Calculated properties

| Compound | Symmetry | Method | Result |
|---|---|---|---|
| AuGdTe2 | P-42_1m, No. 113 | r²SCAN+rVV10 | largest spin moment within a sphere 7.02 μB; best other order less best altermagnet -1.8 meV per magnetic atom |
| half-doped LSMO | I-42m, No. 121 | r²SCAN+U | reflectance (450 nm) 8 %; reflectance (550 nm) 18 %; reflectance (633 nm) 24 %; reflectance (650 nm) 24 % |
| Cu2Te4W | I-42m, No. 121 | HSE | calculated band gap 1.11 eV |
| GeTa | Immm, No. 71 | r²SCAN | plasma frequency 2.63 eV; rms Fermi velocity 4.56 ×10⁵ m/s; resistivity times mean free path 36.0 ×10⁻¹⁶ Ω m²; lowest plasma frequency 2.41 eV; highest plasma frequency 2.90 eV; resistivity times mean free path along best axis 30.9 ×10⁻¹⁶ Ω m² |